Calculated properties

DFT-PBEsol predicts that orthorhombic ruthenium monosilicide (Pnma, #62) has an atomic volume of 13 Å^3/atom.

DFT-PBEsol predicts that orthorhombic Mo3Ta2Mg2N8 (Cmc21, #36) has a compression modulus of 268 GPa.